First-principles data

| formula | space group | system | method | remark | result |
|---|---|---|---|---|---|
| ordered Ta0.5Nb0.5Pd | P4/mmm, no. 123 | - | r2SCAN | - | DOS near E_F (about ±0.2 eV) 0.760 states/eV per atom; direction-averaged Drude plasma frequency 6.427 eV; ab-plane unscreened plasma frequency 6.319 eV; intraband plasma frequency ω_p (E ∥ c) 6.638 eV; direction-averaged ρλ 7.300 10⁻¹⁶ Ω m²; resistivity–mean free path product in the basal plane 7.371 10⁻¹⁶ Ω m² |
| Pt5Co | P-62m, no. 189 | - | r2SCAN | doubtful: the run may have ended in a false, metastable or unconverged electronic or spin state | DOS near E_F (about ±0.2 eV) 1.055 states/eV per atom; spin polarization P close to the Fermi level -53.89 % |
| 3R-tantalum(IV) selenide | - | external pressure of 6 GPa | r2SCAN+rVV10 | - | DOS near E_F (about ±0.2 eV) 0.732 states/eV per atom; average v_F 3.026 10⁵ m/s |
| RuW | R3, no. 146 | - | optB88-vdW | - | DOS near E_F (about ±0.2 eV) 0.956 states/eV per atom |
| SbTe2 | C2/m, no. 12 | cell parameters taken from AsTe2 | LAK | - | DOS near E_F (about ±0.2 eV) 0.424 states/eV per atom |
| YZr2Al | P4/mmm | - | r2SCAN | - | DOS near E_F (about ±0.2 eV) 0.846 states/eV per atom; direction-averaged Drude plasma frequency 2.928 eV; ab-plane unscreened plasma frequency 2.717 eV; intraband plasma frequency ω_p (E ∥ c) 3.309 eV; direction-averaged ρλ 22.74 10⁻¹⁶ Ω m²; resistivity–mean free path product in the basal plane 25.61 10⁻¹⁶ Ω m² |
| CoFe2 | P-3m1, no. 164 | (0001) biaxial strain, ε_∥ = +3%, ε_⊥ = 0 | LDA | - | DOS near E_F (about ±0.2 eV) 0.550 states/eV per atom; spin polarization P close to the Fermi level -33.64 %; maximum local spin moment 2.662 μ_B |
| In2Ti2N | R-3m, no. 166 | - | HSE06 | - | DOS near E_F (about ±0.2 eV) 0.405 states/eV per atom |
| NiBa2SeO6 | Fm-3m, no. 225 | - | PBEsol | not the ground state | DOS near E_F (about ±0.2 eV) 0.501 states/eV per atom; spin polarization P close to the Fermi level -89.66 %; VRH shear modulus G 65.11 GPa; Hill-averaged Young's modulus 168.8 GPa; single-crystal elastic constant C11 184.6 GPa; single-crystal elastic constant C12 115.3 GPa |
| Sr2NiAl | R3m | - | HISS+SOC | - | DOS near E_F (about ±0.2 eV) 0.689 states/eV per atom; average v_F 4.657 10⁵ m/s |
| Lu3N2 | P-3m1, no. 164 | - | mBEEF | - | DOS near E_F (about ±0.2 eV) 0.301 states/eV per atom |
| AlNaSi | P-6m2, no. 187 | - | PBEsol | - | DOS near E_F (about ±0.2 eV) 0.250 states/eV per atom; average v_F 5.405 10⁵ m/s |